First-principles data

Crystal  Space group  Theory  Shear modulus [GPa]  Young's modulus [GPa]
scandium hafnium oxide Sc₂HfO₅  C2/c, #15  r2SCAN  80  210